Simulation summary

Cu (space group Fm-3m), Mg-F pair (Mg on Cu's site and F on Cu's site), 108-site supercell, 4.25 Å apart, on lattice sites 4.37 Å apart, sharing 2 host neighbours by DFT-r2SCAN (remark: this method missed its lab check on indium's pairs in Cu and Ag) => binding energy (positive if they attract) 0.009 eV